{"formula": "Co2Ge3Te3", "sg": "R-3", "case": "temperature: 600, bands: hse06, doping: 21", "xc": "Boltzmann transport at a constant relaxation time (r2SCAN's bands fitted to HSE06's, with spin-orbit coupling)", "Seebeck coefficient at 600 K and an electron concentration of 10²¹ cm⁻³ in the constant relaxation time approximation [μV/K]": -162, "conductivity mass for n-type doping of 10²¹ cm⁻³ at 600 K [m_e]": 1.15, "Nv*K* (n-type, n = 10²¹ cm⁻³, T = 600 K)": 5.1, "maximum n-type power factor at 600 K (τ = 10 fs) [μW/(cm K²)]": 64.7, "maximum n-type power factor along the best axis at 600 K (τ = 10 fs) [μW/(cm K²)]": 66.1, "thermoelectric power factor (PF) anisotropy ratio, best/worst axis, with electron doping optimized for the best axis (T = 600 K)": 1.1}
{"formula": "Cs2NiTe2", "sg": "Pbam", "case": "temperature: 600, doping: 21", "xc": "a constant relaxation time in r2SCAN with spin-orbit coupling", "Seebeck coefficient at 600 K and an electron concentration of 10²¹ cm⁻³ in the constant relaxation time approximation [μV/K]": -167, "p-type Seebeck coefficient S (CRTA, p = 10²¹ cm⁻³, T = 600 K) [μV/K]": 227}
{"formula": "Ca2BiSbO6", "sg": "P21/c", "case": "temperature: 600, bands: hse06, doping: 21", "xc": "Boltzmann transport at a constant relaxation time (r2SCAN's bands fitted to HSE06's, with spin-orbit coupling)", "Seebeck coefficient at 600 K and an electron concentration of 10²¹ cm⁻³ in the constant relaxation time approximation [μV/K]": -85, "conductivity mass for n-type doping of 10²¹ cm⁻³ at 600 K [m_e]": 1.20, "Nv*K* (n-type, n = 10²¹ cm⁻³, T = 600 K)": 1.4, "maximum n-type power factor at 600 K (τ = 10 fs) [μW/(cm K²)]": 17.8, "maximum n-type power factor along the best axis at 600 K (τ = 10 fs) [μW/(cm K²)]": 24.2, "thermoelectric power factor (PF) anisotropy ratio, best/worst axis, with electron doping optimized for the best axis (T = 600 K)": 2.0}
{"formula": "MgS2", "sg": "Pa-3", "case": "temperature: 600, bands: hse06, doping: 21", "xc": "Boltzmann transport at a constant relaxation time (r2SCAN's bands fitted to HSE06's, with spin-orbit coupling)", "Seebeck coefficient at 600 K and an electron concentration of 10²¹ cm⁻³ in the constant relaxation time approximation [μV/K]": -154, "conductivity mass for n-type doping of 10²¹ cm⁻³ at 600 K [m_e]": 0.95, "Nv*K* (n-type, n = 10²¹ cm⁻³, T = 600 K)": 6.1, "maximum n-type power factor at 600 K (τ = 10 fs) [μW/(cm K²)]": 70.8, "maximum n-type power factor along the best axis at 600 K (τ = 10 fs) [μW/(cm K²)]": 70.8, "thermoelectric power factor (PF) anisotropy ratio, best/worst axis, with electron doping optimized for the best axis (T = 600 K)": 1.0}